Simulation summary

SrPbTeO$_{6}$ (P312) by PBEsol => bulk modulus 86 GPa
Ag2IrBr6 (R-3), on the lattice of Ag2IrCl6 by rVV10 => bulk modulus 71 GPa
CoAl2Sn2 (C2/m) by MACE-MPA-0 (machine-learned potential) => bulk modulus 74 GPa
La$_{2}$Pd (Pnma) by PET-OMat-S (machine-learned potential) => bulk modulus 41 GPa
Ni$_{2}$Ge (P-62m) by MACE-MPA-0 (machine-learned potential) (remark: doubtful: it relaxed to a cell whose proportions differ from the given one's by over 8%) => bulk modulus 175 GPa
Ag2HgSiS4 (Pmn21) by MACE-MPA-0 (machine-learned potential) => bulk modulus 50 GPa
Ti2ScN (R-3m) by r2SCAN => bulk modulus 124 GPa
Ag2CaBr4 (C2/m) by r2SCAN => bulk modulus 22 GPa
Ag$_{7}$Cu$_{3}$ (C2/m) by PBEsol => bulk modulus 129 GPa
Mn$_{2}$Ir$_{4}$GaAl (P4/mmm) by PBEsol => bulk modulus 254 GPa
RbMg$_{4}$As$_{3}$ (P4/mmm) by PBEsol => bulk modulus 28 GPa
YC2 (C2/c) by PET-OMat-S (machine-learned potential) => bulk modulus 95 GPa
LaCuO3 (Pm-3m) by SevenNet-0 (machine-learned potential) => bulk modulus 177 GPa
WCu$_{6}$Ti$_{5}$ (Cmmm) by PET-OMat-S (machine-learned potential) => bulk modulus 135 GPa
Zr$_{4}$TiSe$_{5}$ (C2/m) by SevenNet-0 (machine-learned potential) => bulk modulus 79 GPa
CaCu$_{2}$O$_{3}$ (Cmmm) by MACE-MPA-0 (machine-learned potential) => bulk modulus 102 GPa
Rh$_{2}$Zn$_{3}$Pt$_{3}$ (C222) by PET-OMAD-S (machine-learned potential) => bulk modulus 213 GPa
Nb$_{2}$Mo$_{5}$ (I4/mmm) by r2SCAN => bulk modulus 244 GPa
MgAuSb (P6$_{3}$mc) by PBEsol => bulk modulus 69 GPa
Mo$_{6}$AlSi (P4/mmm) by PET-OMat-S (machine-learned potential) (remark: doubtful: the cell is unstable against strain in DFT) => bulk modulus 215 GPa
LiTiRhGe (F-43m), at the lattice parameters of LiHfRhGe by LDA => bulk modulus 111 GPa
BaSrZr3O8 (Cm) by PBEsol => bulk modulus 110 GPa
LuMnRuGe$_{2}$ (I-4m2) by MACE-MPA-0 (machine-learned potential) => bulk modulus 134 GPa
Pd$_{12}$AuIn$_{3}$ (P4/mmm) by PET-OMat-S (machine-learned potential) => bulk modulus 144 GPa